C15H11NO2 (space group P21) | r2SCAN+rVV10 | electron mass (along a): 2.8 m_e | electron mass (along b): 3.6 m_e